Computed values

| Crystal | Space group | System | Functional | Median MFP of heat-carrying phonons [nm] | Median group velocity v<sub>g</sub> of the heat carriers [km/s] | Median phonon lifetime (heat-carrying modes) [ps] |
|---|---|---|---|---|---|---|
| tetragonal HfCu<sub>4</sub>Te<sub>4</sub> | I-42m | at T = 600 K | r2SCAN+rVV10 | 36 | 1.9 | 18 |
| inverse spinel nickel gallate | Imma | at T = 600 K | r2SCAN+U | 85 | 4.0 | 18 |
| monoclinic nickel metavanadate | C2/m | at T = 600 K | r2SCAN+U | 3.2 | 3.5 | 0.95 |
| ZnIn2CrO6 | P1 | at 300 K | r2SCAN+U | 45 | 3.0 | 13 |
| rhombohedral InSbSe<sub>2</sub> | R-3m | at T = 300 K | r2SCAN+rVV10 | 5.6 | 1.8 | 2.9 |
| cotunnite-type barium hydride | - | at T = 300 K | r2SCAN | 23 | 1.7 | 14 |
| rhombohedral Y<sub>2</sub>CSe | R-3m | at T = 300 K | r2SCAN | 23 | 2.8 | 9.1 |
| trigonal IrCoAsO<sub>6</sub> | P-31c | at T = 600 K | r2SCAN+U | 21 | 3.1 | 6.4 |
| monoclinic HfAsO<sub>4</sub>F | C2/m | at T = 600 K | r2SCAN | 12 | 3.0 | 3.5 |
| Al2CS | I-42d | at 600 K | r2SCAN | 54 | 4.4 | 11 |
| cubic Fe<sub>4</sub>CoZnO<sub>8</sub> | F-43m | at T = 600 K | r2SCAN+U | 74 | 3.6 | 19 |
| GaCsS<sub>2</sub>-mC16 | - | at T = 300 K | r2SCAN+rVV10 | 9.8 | 2.6 | 3.3 |
| monoclinic ScSbS<sub>3</sub> | P2<sub>1</sub>/m | at T = 600 K | r2SCAN+rVV10 | 30 | 2.4 | 12 |
| emplectite (CuBiS<sub>2</sub>) | - | at T = 300 K | r2SCAN+rVV10 | 68 | 1.6 | 36 |
| Ba2ScGaO5 | Imma | at 600 K | r2SCAN | 8.2 | 2.7 | 2.7 |
| hexagonal NbNaO<sub>2</sub> | P6<sub>3</sub>/mmc | at T = 600 K | r2SCAN | 16 | 4.1 | 4.0 |